First-principles data

Calculations on ordered In0.75Ga0.25P (space group P-43m, cubic) with PW91 (remark: doubtful: it includes the strain energy of another functional's geometry) yield a mixing energy relative to GaP and InP in the F-43m structure of 16.67 meV per atom.